DFT results

formula & space group & functional & enthalpy of formation [eV atom⁻¹] \\
\hline
LiNi$_{2}$AgSc$_{4}$ & R$\bar{3}$m & BEEF-vdW & -0.26 \\